{"formula": "pre-reactive complex for the protonolysis reaction MoF5 + N2H4 → Mo(NH2NH)F4 + HF in the gas phase", "case": "spin doublet", "xc": "ωB97M-V//ωB97X-D3(BJ)", "remark": "not checked against measurements", "enthalpy at 298 K with respect to the infinitely separated reactants [kJ mol⁻¹]": -140.8}
{"formula": "the reactant complex of the gas-phase ligand exchange RuF5 + SiCl4 → RuClF4 + SiCl3F", "case": "quartet", "xc": "PW6B95-D3(BJ)//ωB97X-D3(BJ)", "remark": "not checked against measurements", "enthalpy at 298 K with respect to the infinitely separated reactants [kJ mol⁻¹]": -64.6}
{"formula": "reactant adduct in the vapor-phase ligand-exchange step AlHF2 + BH3 → AlH2F + BH2F", "case": "total electron spin 0", "xc": "PW6B95-D3(BJ)//ωB97X-D3(BJ)", "remark": "not checked against measurements", "enthalpy at 298 K with respect to the infinitely separated reactants [kJ mol⁻¹]": -155.4}
{"formula": "reactant complex of the gas-phase abstraction Rh(EtCp)(CO)2 + H → Rh(cyclo[C(CH2CH2)CHCHCHCH])(CO)2 + H2", "case": "spin doublet", "xc": "ωB97M-V//ωB97X-D3(BJ)", "remark": "not checked against measurements", "enthalpy at 298 K with respect to the infinitely separated reactants [kJ mol⁻¹]": -106.9}
{"formula": "post-reaction complex of the ligand exchange RuHCl(CO)3 + AlH3 → RuH2(CO)3 + AlH2Cl in the gas phase", "case": "total electron spin 0", "xc": "ωB97M-V//ωB97X-D3(BJ)", "remark": "not checked against measurements", "enthalpy at 298 K with respect to the infinitely separated reactants [kJ mol⁻¹]": -287.8}
{"formula": "the product complex of the gas-phase ligand exchange Ir(Me-amd)(CO)2 + SiH2Cl2 → IrCl(CO)2 + SiH2ClN(C(CH3)(NCH3))(CH3)", "case": "singlet; Me-amd: N,N'-dimethylacetamidinate", "xc": "PW6B95-D3(BJ)//ωB97X-D3(BJ)", "remark": "not checked against measurements", "enthalpy at 298 K with respect to the infinitely separated reactants [kJ mol⁻¹]": -73.1}
{"formula": "post-reaction complex of the ligand exchange InHCl2 + SiH4 → InH2Cl + SiH3Cl in the gas phase", "case": "total electron spin 0", "xc": "PW6B95-D3(BJ)//ωB97X-D3(BJ)", "remark": "not checked against measurements", "enthalpy at 298 K with respect to the infinitely separated reactants [kJ mol⁻¹]": -6.1}